DFT results

At the RPBE//rev-vdW-DF2 level, SiOC(CF3)(CHC(CF3)(O))/Ir(100) (remark: the same calculation in rev-vdW-DF2 missed its lab check; some starts fell apart, so it may be short-lived) shows a formation energy (against H2O(g), CH4(g), SiH4(g), HF(g) and H2(g)) of 9.40 eV.